DFT results

Q: What does r2SCAN give for Zr6CN2 [P42/mnm]?
A: The hyperbolic bandwidth is 0.00 eV, the C* (CIE L*C*h) is 5, the CIE L* is 71, the a* is 1, the CIE b* is 5 and the smallest principal value of ħω_p is 2.86 eV.

Task: estimate the r2SCAN result for rhombohedral nickel carbide.
Answer: hyperbolic bandwidth 0.00 eV, C* (CIE L*C*h) 6, CIE L* 75, a* 3, CIE b* 6 and smallest principal value of ħω_p 3.43 eV

Q: What does r²SCAN+rVV10 give for Nd4ZnTe3 [Pm-3m]?
A: The hyperbolic bandwidth is 0.00 eV, the C* (CIE L*C*h) is 3, the CIE L* is 60, the a* is 2, the CIE b* is 1.7 and the smallest principal value of ħω_p is 2.61 eV.

Q: What does r²SCAN+rVV10 give for Co$_3$Mo$_2$Si Laves phase?
A: The hyperbolic bandwidth is 0.00 eV, the C* (CIE L*C*h) is 2, the CIE L* is 83, the a* is -1, the CIE b* is 1 and the smallest principal value of ħω_p is 2.82 eV.

Q: What does r2SCAN give for CuPd$_6$Zr [P4/mmm, #123]?
A: The hyperbolic bandwidth is 0.00 eV, the C* (CIE L*C*h) is 4, the CIE L* is 80.3, the a* is 0.00, the CIE b* is -4 and the smallest principal value of ħω_p is 3.92 eV.

Task: estimate the r2SCAN result for Ni$_2$Sc$_7$Te$_2$ [Imm2, #44].
Answer: hyperbolic bandwidth 0.00 eV, C* (CIE L*C*h) 1, CIE L* 70, a* 1, CIE b* 0.0 and smallest principal value of ħω_p 0.76 eV

Q: What does r²SCAN+rVV10 give for La$_2$Sb [I4/mmm, #139]?
A: The hyperbolic bandwidth is 0.00 eV, the C* (CIE L*C*h) is 4, the CIE L* is 71, the a* is 0.00, the CIE b* is 4 and the smallest principal value of ħω_p is 1.71 eV.

Q: What does r²SCAN+rVV10 give for Pm4HgS2 [R-3m]?
A: The hyperbolic bandwidth is 0.00 eV, the C* (CIE L*C*h) is 9, the CIE L* is 73, the a* is 2, the CIE b* is 9 and the smallest principal value of ħω_p is 1.99 eV.

Q: What does r2SCAN give for CoGaHf$_4$ [F$\bar{4}$3m, #216]?
A: The hyperbolic bandwidth is 0.00 eV, the C* (CIE L*C*h) is 4, the CIE L* is 76.8, the a* is 2, the CIE b* is -3 and the smallest principal value of ħω_p is 1.45 eV.

Task: estimate the r2SCAN result for GeMn$_5$ [Cmmm, #65].
Answer: hyperbolic bandwidth 0.00 eV, C* (CIE L*C*h) 3, CIE L* 76, a* -2, CIE b* 2 and smallest principal value of ħω_p 3.28 eV

Q: What does r²SCAN+rVV10 give for Bi$_2$NiTi$_4$ [I4/mcm, #140]?
A: The hyperbolic bandwidth is 0.00 eV, the C* (CIE L*C*h) is 3, the CIE L* is 77, the a* is 1, the CIE b* is 3 and the smallest principal value of ħω_p is 0.95 eV.

Task: estimate the r2SCAN result for GaGeMg$_2$Rh$_4$ [P4/mmm, #123].
Answer: hyperbolic bandwidth 0.00 eV, C* (CIE L*C*h) 3, CIE L* 76, a* -1, CIE b* 2 and smallest principal value of ħω_p 4.50 eV

Q: What does r2SCAN give for In$_3$La$_2$Sn$_3$ [P4mm, #99]?
A: The hyperbolic bandwidth is 0.00 eV, the C* (CIE L*C*h) is 4, the CIE L* is 87, the a* is 0.00, the CIE b* is 4 and the smallest principal value of ħω_p is 3.56 eV.

Q: What does r2SCAN give for Sc2ZnN [Cmcm]?
A: The hyperbolic bandwidth is 0.00 eV, the C* (CIE L*C*h) is 4, the CIE L* is 72, the a* is 4, the CIE b* is 2 and the smallest principal value of ħω_p is 1.37 eV.

Task: estimate the r2SCAN result for MAB phase manganese aluminum boride [Cmmm, #65].
Answer: hyperbolic bandwidth 0.00 eV, C* (CIE L*C*h) 3, CIE L* 73, a* 3, CIE b* 1 and smallest principal value of ħω_p 3.52 eV

Q: What does r2SCAN give for SZr$_2$ [Pnnm, #58]?
A: The hyperbolic bandwidth is 0.00 eV, the C* (CIE L*C*h) is 3, the CIE L* is 78, the a* is 0.00, the CIE b* is 3 and the smallest principal value of ħω_p is 1.59 eV.

Task: estimate the r²SCAN+rVV10 result for Hf$_4$N$_4$Ta [I4/m, #87].
Answer: hyperbolic bandwidth 0.00 eV, C* (CIE L*C*h) 5, CIE L* 82, a* -2, CIE b* 5 and smallest principal value of ħω_p 2.90 eV

Q: What does r2SCAN give for monoclinic AgRhNd2 [P21/m]?
A: The hyperbolic bandwidth is 0.00 eV, the C* (CIE L*C*h) is 2, the CIE L* is 78, the a* is -1, the CIE b* is 2 and the smallest principal value of ħω_p is 3.40 eV.

Task: estimate the r2SCAN result for TlNbSe2 [P-6m2].
Answer: hyperbolic bandwidth 0.00 eV, C* (CIE L*C*h) 8, CIE L* 70.5, a* -7, CIE b* 4 and smallest principal value of ħω_p 1.55 eV

Q: What does r2SCAN give for Cu$_7$Ge$_3$ [C2/m, #12]?
A: The hyperbolic bandwidth is 0.00 eV, the C* (CIE L*C*h) is 6, the CIE L* is 86, the a* is 0.00, the CIE b* is 6 and the smallest principal value of ħω_p is 6.61 eV.

Task: estimate the r2SCAN result for L12 Ni$_3$Pt [Pm$\bar{3}$m, #221].
Answer: hyperbolic bandwidth 0.00 eV, C* (CIE L*C*h) 1, CIE L* 86.7, a* -1, CIE b* 1 and smallest principal value of ħω_p 7.00 eV

Task: estimate the r2SCAN result for BaCu$_9$Ge$_4$ [I4/mcm, #140].
Answer: hyperbolic bandwidth 0.00 eV, C* (CIE L*C*h) 9, CIE L* 84, a* -3, CIE b* 8 and smallest principal value of ħω_p 3.04 eV

Task: estimate the r2SCAN result for Au$_7$Ba$_2$In$_{12}$ [P$\bar{6}$, #174].
Answer: hyperbolic bandwidth 0.00 eV, C* (CIE L*C*h) 2, CIE L* 87, a* 1, CIE b* 1 and smallest principal value of ħω_p 3.17 eV

Q: What does r2SCAN give for Pd$_6$Se [Pnma, #62]?
A: The hyperbolic bandwidth is 0.00 eV, the C* (CIE L*C*h) is 1, the CIE L* is 80, the a* is 0.00, the CIE b* is 1 and the smallest principal value of ħω_p is 1.89 eV.

Q: What does r2SCAN give for Ag$_6$Mg$_3$Zn [P4mm, #99]?
A: The hyperbolic bandwidth is 0.00 eV, the C* (CIE L*C*h) is 8, the CIE L* is 86.8, the a* is 7, the CIE b* is -3 and the smallest principal value of ħω_p is 7.37 eV.

Task: estimate the r2SCAN result for CuGa$_3$Ti$_5$ [P6$_3$/mcm, #193].
Answer: hyperbolic bandwidth 0.00 eV, C* (CIE L*C*h) 3, CIE L* 73.4, a* 3, CIE b* 1 and smallest principal value of ħω_p 1.51 eV

Q: What does r2SCAN give for Cu$_6$GeSn [Pmm2, #25]?
A: The hyperbolic bandwidth is 0.00 eV, the C* (CIE L*C*h) is 5, the CIE L* is 79, the a* is -3, the CIE b* is -4 and the smallest principal value of ħω_p is 6.48 eV.

Task: estimate the r2SCAN result for TaMnPd6 [P4/mmm].
Answer: hyperbolic bandwidth 0.00 eV, C* (CIE L*C*h) 2, CIE L* 84, a* -2, CIE b* 1 and smallest principal value of ħω_p 2.47 eV

Q: What does r2SCAN give for GeIrNdSi [Cmcm, #63]?
A: The hyperbolic bandwidth is 0.00 eV, the C* (CIE L*C*h) is 9, the CIE L* is 74, the a* is -1, the CIE b* is 9 and the smallest principal value of ħω_p is 3.07 eV.

Q: What does r2SCAN give for OZr$_3$ [R$\bar{3}$c, #167]?
A: The hyperbolic bandwidth is 0.00 eV, the C* (CIE L*C*h) is 3, the CIE L* is 78.1, the a* is 0.00, the CIE b* is 3 and the smallest principal value of ħω_p is 1.78 eV.

Task: estimate the r2SCAN result for MoNiTi$_3$ [Cmcm, #63].
Answer: hyperbolic bandwidth 0.00 eV, C* (CIE L*C*h) 2, CIE L* 82, a* 2, CIE b* 1 and smallest principal value of ħω_p 2.01 eV

Q: What does r2SCAN give for GaTi$_3$Zn$_2$ [Cmmm, #65]?
A: The hyperbolic bandwidth is 0.00 eV, the C* (CIE L*C*h) is 3, the CIE L* is 77.2, the a* is 0.00, the CIE b* is 3 and the smallest principal value of ħω_p is 2.90 eV.